Simulation summary

Compound, Symmetry, Case, Functional, Remark, Result
β-Ga2O3, C2/m, "Ca on Ga's site next to Zn on Ga's site, charge -1, spin 1/2, on the Ga site with 4 O at a mean 1.84 Å and the Ga site with 6 O at a mean 2.00 Å, about C1 symmetry, nucleus: O with 3 Ga at 1.86 to 1.98 Å, 2.98 Å from the atom with the most spin", r2SCAN on HSE06 geometries, in a test radical the isotropic part was over 25% off the all-electron value, "isotropic ¹⁷O HFCC -3.49 MHz; axial component of the ¹⁷O hyperfine tensor, (A∥ − A_iso)/2 -5.58 MHz"
gallium vacancy in the vicinity of the interface between a pseudomorphic Al₀.₅Ga₀.₅N layer and GaN(0001), -, "1.6 Å into the GaN from interface 2, the N face, (000-1), of GaN against Al0.5Ga0.5N, at a site bonded to 4 N, Fermi level at the VBM of GaN, against α-Ga", HSE, one site in one model; a hybrid's energy for a metal is a doubtful reference; not checked against measurements, E^f (q = 0) 7.90 eV; E^f (q = -1) 9.24 eV; E^f (q = -2) 11.01 eV; E^f (q = -3) 13.24 eV
OH-terminated α-cristobalite SiO₂(101) with 4.9 single Si-OH groups per nm², -, "band of the O-C stretch of CH3 bonded to O (the 2nd highest in wavenumber of 3 such; one mode per cell) at the reacting site before the step O-Hf(OMe)3* → O-HfH(OMe)2* + H2C=O (earlier: Hf(OMe)4 monomer binds at O-H and loses OMe as MeOH), computational cell 1.6 nm² in area", r2SCAN+rVV10, such values missed their lab check in r2SCAN+rVV10, harmonic frequency 1108 cm⁻¹
aqueous cleavage of the Si-O bond of Si(SiH3)3-OH (a cluster model of silicon) by water (helped by H3PO4), -, "3 additional explicit water molecules, 1 M etchant, direct pathway without adduct formation", r2SCAN-D4/SMD//B3LYP-D4, this method missed its lab check; the change with temperature is unreliable, base-10 logarithm of the per-bond Eyring rate in s⁻¹ at 80 °C and an etchant concentration of 1 mol L⁻¹ -0.1; base-10 logarithm of the per-bond Eyring rate in s⁻¹ at 160 °C and an etchant concentration of 1 mol L⁻¹ 0.3
monoclinic HfO₂, -, "complex formed by an In-for-Hf substitution and a F-for-O substitution (In_Hf–F_O), charge +1, spin 1/2, on the O site with 3 Hf at a mean 2.08 Å, about C1 symmetry, nucleus: O with 2 Hf at 2.04 to 2.10 Å and 1 In at 2.09 Å, 2.81 Å from the atom with the most spin", r2SCAN on HSE06 geometries, -, nuclear quadrupole coupling constant of ¹⁷O -2.15 MHz; ∫(ρ↑ − ρ↓) dV over the atom's Voronoi cell 0.047 electrons
cubic InP, No. 216, "complex formed by a missing P atom and a N-for-P substitution (v_P–N_P), charge 0, spin 1/2, about C1 symmetry, nucleus: P with 4 In at 2.54 to 2.64 Å, 2.64 Å from the atom with the most spin, mean of 2 alike", HSE, this charge is never the stable one; the isotropic part lacks core polarization, eigenvalue of A(³¹P) closest to zero 155 MHz; ³¹P principal hyperfine coupling constant (intermediate in magnitude) 157 MHz; largest-magnitude principal value of the ³¹P hyperfine tensor 217 MHz
"TiO₂:In,H (rutile, 1 In_Ti + 1 H_i in 16 f.u.)", -, "energetically most favorable arrangement found, no external stress, P1 space group, axes of the rutile parent cell with a ≤ b, single-domain fixed-cell response at 0 K", DFT-LDA, "the same calculation in r2SCAN+rVV10 missed its lab check; the rutile cell can't hold a distortion that may lower it; the cell is polar, so this may be a frozen ferroelectric's response; undoped rutile TiO2 comes out much too soft", smallest principal component of the static permittivity tensor 120; intermediate principal value of the static permittivity tensor 142; largest principal zero-frequency dielectric constant 251
structurally distorted (100)-oriented cubic TaN with a bare surface, -, "surface Ta atom (bonded to 5 N, and to O of the adsorbate; 0.6 Å below the adsorbate-free surface's top heavy atom; one of 4 alike) beside intact adsorbed dicobalt hexacarbonyl tert-butylacetylene, adsorbate coverage of 0.65 per nm²", r2SCAN+rVV10, "the thin slab distorts; the surface is metastable, as it has a lower form; a lower magnetic state wasn't used; partly dissociated, with a bond stretched by over 18%", minimum Ta–N bond length 2.21 Å; max. Ta-N bond distance 2.29 Å; substrate–adsorbate bond distance d(Ta–O) 2.13 Å
"amorphous multicomponent oxide with In, Ga and Zn cations in a mole ratio of 3:2:1", -, "Ga atom (bonded to 4 O at 1.82 to 1.89 Å), quenched structure 8, no defects", r2SCAN with semicore states, such values missed their lab check; a learned potential made the glass, ⁷¹Ga quadrupolar coupling constant C_Q 12.1 MHz
"amorphous multicomponent oxide with In, Ga and Zn cations in a mole ratio of 2:1:3", -, "In atom (bonded to 6 O; 2.18 Å from the defect) at an O vacancy with one H 3.7 Å away (charge +1; as H on metal; the missing O was bonded to 3 In and 2 Zn; the metals nearest to the vacant site are Zn at 2.2 Å, In at 2.2 Å, In at 2.3 Å, In at 2.5 Å and Zn at 2.5 Å)", r²SCAN, "such values missed their lab check, which had only other elements; a learned potential made the glass", ¹¹⁵In quadrupolar coupling constant C_Q 139 MHz; EFG asymmetry parameter η 0.31
"SiC (4H polytype, (0001) surface, each top Si singly H-terminated)", -, "etch step (*C)2Si(OH)2 + H2O(g) → (*C)Si(OH)3 + *CH (H2O breaking the Si-C back bond; once the site has reacted with 1 H2O), simulation box with 0.98 nm² in-plane area", RPBE//r2SCAN+rVV10, not checked against measurements; on the hexagonally stacked one of this polytype's two terraces, initial-state adsorption energy E_ad (negative for binding) -0.14 eV; ΔE (separated reactants → product) -0.05 eV
rutile SnO₂, No. 136, "Hg-for-Sn substitution (Hg_Sn), most stable geometry for each charge state", HSE, the supercell may bias an open shell's anisotropy; not checked against measurements, "change in defect formation energy at -1.5% volumetric strain under hydrostatic deformation, charge state -1, Fermi level at the VBM 147 meV; change in defect formation energy at +1.5% volumetric strain under hydrostatic deformation, charge state -1, Fermi level at the VBM -148 meV; ΔE_form (-2% biaxial strain, (001) plane, q = -1, E_F at VBM) 130 meV; formation energy relative to the unstrained crystal at -1% strain under [100] uniaxial stress, charge -1, Fermi energy at the valence band edge 16 meV; formation energy relative to the unstrained crystal at +1% strain under [100] uniaxial stress, charge -1, Fermi energy at the valence band edge -16 meV"